| Formula | Space group | Case | Theory | Remark | Result |
|---|---|---|---|---|---|
| interstitial Rh in amorphous CaMgSi$_{2}$O$_{6}$ | - | +1 charge state, average over supercells | DFT-r2SCAN | a learned potential made the glass | Rh Bader charge, initial configuration of migration 0.54 e; net spin moment at the start of migration 1 μ_B; d$_{NN}$(Rh) in the initial state of migration 2.09 Å; elastic strain energy of the glass network at the start of migration 1.34 eV |
| amorphous In-Ga oxide (In:Ga = 1:2) | - | O atom (neighbours Ga at 1.88 Å (which has 4 O), Ga at 2.01 Å (5 O), In at 2.16 Å (5 O), In at 2.45 Å (5 O); 1.63 Å from the defect) at an O vacancy (charge +2; the missing O was bonded to 2 In and 1 Ga; nearest metals In at 2.1 Å, Ga at 2.2 Å, In at 2.5 Å, In at 2.9 Å and In at 3.1 Å) | HSE06 ΔSCF on r2SCAN geometries | not checked against measurements; a learned potential made the glass; includes a lasting rearrangement of the glass; without the cell's charged background, about 0.2 eV higher per unit of positive charge | O 1s chemical shift in binding energy, referenced to the average of all O sites in the defect-free film 0.53 eV |
| Ge-Ge bond scission of the native-oxide-covered Ge model cluster Ge(OGeH$_{3}$)(GeH$_{3}$)$_{2}$-GeH$_{3}$ by OH⁻ in water | - | 3 extra explicit H2O, [etchant] = 1 M, direct route, no adduct | ωB97M-V/SMD//B3LYP-D4 | this method missed its lab check; ωB97M-V's barriers for Ge and SiGe are far above those from measured etch rates | ΔE‡_elec(gas) contribution to ΔG‡ (25 °C) -51.2 kJ mol⁻¹; continuum solvation contribution to ΔG‡ at 25 °C 75.3 kJ mol⁻¹; zero-point vibrational energy (ZPVE) contribution to the Gibbs energy of activation at 25 °C 0.0 kJ mol⁻¹; thermal enthalpy contribution to the Gibbs free energy of activation at 25 °C -2.2 kJ mol⁻¹; -TΔS term in the Gibbs free energy barrier at 25 °C 60.9 kJ mol⁻¹ |
| TiC | Fm$\bar{3}$m | tin interstitial defect | RPBE on r2SCAN geometries | not checked against measurements; it pushes an atom of C off its site | solution energy of Sn relative to bulk Sn 9.03 eV |
| SiCl$_{4}$(ads) → SiCl$_{3}$(ads) + Cl(ads) on WSi$_{2}$(112) (tetragonal, Si termination, O precoverage 2.4 nm⁻²) | - | surface cell area 1.24 nm² | rev-vdW-DF2 | not checked against measurements; the layer rearranges into a lower form than its reference; the surface itself rearranges; the layer has a lower arrangement that the search missed | ΔE$_{r}$ (each adsorbed species calculated separately) -1.61 eV |
| the reaction SiHCl* → SiH* + Cl* on Ni/Si-terminated NiSi(010) (axes b < a < c) | - | - | r2SCAN+rVV10//rev-vdW-DF2 | the same calculation in rev-vdW-DF2 missed its lab check; the saddle is mainly another motion than the bond's breaking | activation energy (E$_{a}$) relative to the adsorbed reactant state 0.57 eV |
| α-Al2O3 | R-3c | Ga on Al's site next to Y on Al's site, charge -2, atom: Y with 6 O at 2.15 to 2.21 Å and 1 Ga at 2.60 Å, part of the defect | PBEsol ΔSCF on r2SCAN geometries | such values missed their lab check, which had only other elements; less sure, as charge may have moved towards the hole | Y 3d XPS chemical shift vs. Y on the Al site (q = 0) -2.57 eV |
| reaction SiI$_{3}$CH$_{3}$* → CH$_{3}$* + SiI$_{3}$* on Si/Ti-terminated C54-TiSi$_{2}$(131) (axes a < b < c) | - | - | harmonic transition-state theory on optB88-vdW//rev-vdW-DF2 | the same calculation in rev-vdW-DF2 missed its lab check on barriers; it probably has a faster way to split; only an estimate, as no saddle converged | base-10 logarithm of the per-site reverse rate constant in s⁻¹ at 300 °C and unit coverages 6.5; log10 of the reactive sticking coefficient at 300 °C 0.0 |
| fluorinated (111)-oriented bixbyite Y$_{2}$O$_{3}$ surface with 3.1 × 10¹⁴ bridging F atoms/cm² | - | etch step *YF + HF(g) → *YF-F + H (on 1 O), where F is shared with Y and Y (HF splitting its H-F bond), at a site with one Y that starts bonded to O at 2.21, O at 2.27, O at 2.30, O at 2.32, O at 2.34 and F at 2.40 Å, 1.94 nm² cell | rev-vdW-DF2//r2SCAN+rVV10 | not checked against measurements | energy change on forming the product from the separated reactants -1.49 eV |
| α-cristobalite SiO$_{2}$(101) with a single-silanol density of 4.9 nm⁻² | - | band of the Hf-Cl stretch of Cl bonded to Hf (the higher in wavenumber of 2 such; one mode per cell) at the reacting site after the step Ge-O-H* + HfCl4 → Ge-O-HfCl3* + HCl (earlier: GeCl4 binds at O-H and loses Cl as HCl, then H2O replaces the grafted group's Cl with OH, releasing HCl (three times)), cell area 1.6 nm² | rev-vdW-DF2 | such values missed their lab check in r2SCAN+rVV10; the product may have lower forms; less sure, as it couples to atoms that were held | ω$_{harm}$ 387 cm-1 |
| polar orthorhombic (Pca21) Hf0.5Zr0.5O2 with Sn on 6.25% of the cation sites | - | (111) film at 0% biaxial strain, one quasi-random Hf15Zr15Sn2O64 cell, uniform polarization reversal with oxygen crossing the cation planes, through Pbcm | r2SCAN+rVV10 | - | transition-state volume per cation 32.90 Å³; computed E$_{g}$ (at the transition state) 4.41 eV |
| clean GaAs(001) with the c(4×4)β reconstruction | - | reaction NH2N(CH3)2(g) → NH2* + N(CH3)2* (dissociative adsorption) at the two atoms of one dimer (bare As and bare As), dimer in the middle position of its block, in-plane cell area 1.28 nm² | r2SCAN+rVV10 | - | zero-point energy correction to the adsorption energy before reaction 0.04 eV |
| wurtzite BeO | - | vacancy on the beryllium sublattice, total magnetic moment 2 μB for q = 0 and 1 μB for q = -1 | DFT-HSE06 | the carrier changes its orbital on the way; from an extrapolated curve; such barriers missed their lab check, and real ones can be far lower | classical hole trapping barrier from configuration-coordinate potential energy curves, defect charge -1 before capture 0.21 eV |
| Hf | P6$_{3}$/mmc | Cl at a vacancy trap site, chlorine with 5 Hf in its first coordination shell | DFT-r2SCAN | not checked against measurements | interstitial Cl–vacancy binding energy without zero-point correction (positive = attractive) 1.13 eV; E$_{b}$ of interstitial Cl to the vacancy (with ZPE, E$_{b}$ > 0 for attraction) 1.14 eV |
| the gas-phase protolysis Ta(NH2)Br4 + NH3 → Ta(NH2)2Br3 + HBr | - | - | ωB97X-D3(BJ) | - | singlet TS entropy with respect to the isolated reactants (step 2 of 2, 298 K, 1 bar) -147.0 J/(mol K); ΔZPE‡ relative to separated reactants (singlet path, step 2 of 2) -8.1 kJ mol⁻¹ |
| ZrHfO$_{4}$ | Pc | defect pair of a lanthanum substitutional on zirconium and a scandium substitutional on hafnium, polar orthorhombic phase, Hf and Zr in alternate (001) planes, charge 0, atom: O with 1 O at 1.49 Å, 1 Sc at 2.14 Å, 1 Zr at 2.15 Å and 1 La at 2.55 Å, 2.1 Å from the defect | r2SCAN ΔSCF | such values missed their lab check; less sure, as charge may have moved towards the hole | O 1s core-level shift relative to the same site in the perfect crystal 2.96 eV; O 1s binding energy minus its site-averaged value in the defect-free lattice 2.74 eV; core-hole screening component of the oxygen 1s XPS chemical shift vs. the same crystallographic site in the defect-free crystal 0.00 eV |